In$_{3}$GaSe$_{3}$S in R3m, #160, [1$\bar{1}$00], [0001] shear strain component = +3% by HSE06+D3(BJ) -> lowest optical phonon at the zone centre (negative if imaginary) 16.30 cm⁻¹
Ag5Si in P-62m by PBEsol -> lowest optical phonon at the zone centre (negative if imaginary) 75.67 cm⁻¹, resistivity from phonons at 300 K (in the basal plane) 16.52 μΩ cm, resistivity from phonons at 300 K (along c) 10.65 μΩ cm, electron-phonon coupling constant λ 0.574, electrons' mean free path at 300 K 7.640 nm
Ca$_{2}$MgTe$_{3}$ in P$\bar{3}$m1, #164 by PBEsol -> lowest optical phonon at the zone centre (negative if imaginary) 66.57 cm⁻¹, mean electronic relative permittivity 7.413, long-wavelength refractive index (mean over directions) 2.723, birefringence (extraordinary less ordinary index) 0.005
TaCuSi$_{2}$ in P4/nmm, #129 by HSE06 -> lowest optical phonon at the zone centre (negative if imaginary) 106.8 cm⁻¹
ordered FeSn$_{0.5}$Ge$_{0.5}$ in Fm$\bar{3}$m, #225, fixed Fe$_{2}$AlGe cell by SevenNet-0 (machine-learned potential) -> lowest optical phonon at the zone centre (negative if imaginary) 103.5 cm⁻¹
Sr2InTaO6 in Fm-3m, on the lattice of Sr2FeTaO6 by HSE06 -> lowest optical phonon at the zone centre (negative if imaginary) -203.6 cm⁻¹
LaMoN$_{3}$ in Ama2, #40 by PBEsol -> lowest optical phonon at the zone centre (negative if imaginary) 69.53 cm⁻¹
Al4AsP3 in P3m1 by PBEsol -> lowest optical phonon at the zone centre (negative if imaginary) 65.62 cm⁻¹, mean lattice thermal conductivity at 300 K 41.82 W/(m K), lattice thermal conductivity across the c axis at 300 K 49.59 W/(m K), lattice thermal conductivity along the c axis at 300 K 26.27 W/(m K), mean lattice thermal conductivity at 300 K with a single isotope of each element 41.82 W/(m K)
W$_{6}$RhNi in Pm$\bar{3}$, #200 by HSE06 -> lowest optical phonon at the zone centre (negative if imaginary) -63.44 cm⁻¹
LiRh$_{2}$In in Fm$\bar{3}$m, #225 by PBEsol+D3(BJ)-ATM -> lowest optical phonon at the zone centre (negative if imaginary) 146.2 cm⁻¹
V3Zn in Pm-3n by PBEsol -> lowest optical phonon at the zone centre (negative if imaginary) 115.7 cm⁻¹
BeHgMg$_{2}$Se$_{4}$ in R3m, #160, fixed BeHgMg$_{2}$S$_{4}$ cell by PBEsol -> lowest optical phonon at the zone centre (negative if imaginary) -36.06 cm⁻¹